Calculated properties

transition-state theory on optB88-vdW//r2SCAN+rVV10 gives the reaction [C3H4F3S]* + MoO2Cl2 → Cl* + [C3H4F3S]MoO2Cl at a full inhibitor layer of CF3C2H4SH (bound by CF3C2H4SH + NH2* → C3H4SF3* + NH3; 3.4 per nm²) on amorphous Si3N4 surface with 4.3 NH2 nm⁻² and 4.3 NH nm⁻² (1.16 nm² supercell, gas pressure 10 Pa) (remark: not checked against measurements; from a constrained structure, not a true saddle; its edge-sharing tetrahedra may be unusually reactive; one patch of a glass that a learned potential made; the slab has a lower form; the true top may be higher; with estimated vibrations) an Arrhenius activation energy of the reaction from the adsorbed state at 400 °C of 0.38 eV, a log k (base 10, k in s⁻¹) for the surface reaction from the adsorbed state at 400 °C of 9.5, a log10 of the reverse rate constant in s⁻¹ at 400 °C of 9.1 and a log10 of the fraction of impinging molecules that react at 400 °C of -3.2.

transition-state theory on ωB97M-V//r2SCAN+rVV10 gives the reaction [CO2]H* + RuO4 → [CO2]ORuO2(OH)* at a full inhibitor layer of HCOOH (bound by HCOOH + OH* → CHO2* + H2O; 1.4 per nm²), less one molecule per cell, on methyl-terminated amorphous SiO2 with residual OH (2.8 Si-CH3 and 1.4 OH per nm²), a model of SiOCH (1.45 nm² supercell, gas pressure 10 Pa) (remark: not checked against measurements; one patch of a glass that a learned potential made; the slab may have a lower form; with estimated vibrations) an Arrhenius activation energy of the reaction from the adsorbed state at 250 °C of 1.08 eV, a log k (base 10, k in s⁻¹) for the surface reaction from the adsorbed state at 250 °C of 1.5, a log10 of the reverse rate constant in s⁻¹ at 250 °C of -22.1 and a log10 of the fraction of impinging molecules that react at 250 °C of -9.6.